Simulation summary

Compound	Space group	Theory	Result
RbRu₂S₂(001)	I4/mmm	r2SCAN	vacuum work function 1.78 eV
HfTa₃Ga₂(100)	Fmm2	r2SCAN	specific surface energy 2.62 J m⁻²